Simulation summary

When Sc2La4O9 (Cm) is calculated with PET-MAD-S 1.6 (machine-learned potential) (remark: doubtful: the cell and its end members may not have kept one structure), the ΔH_mix relative to Sc2O3 (C2/m) and La2O3 (C2/m) is 51.97 meV/atom. When ScLa5O9 (Cm) is calculated with DFT (PBEsol) (remark: doubtful: the cell and its end members may not have kept one structure), the ΔH_mix relative to Sc2O3 (C2/m) and La2O3 (C2/m) is 35.72 meV/atom. We ran DFT (PBEsol) on Sc5LaO9 (Cm) (remark: doubtful: the cell and its end members may not have kept one structure) and found that its ΔH_mix relative to Sc2O3 (C2/m) and La2O3 (C2/m) is 49.30 meV/atom.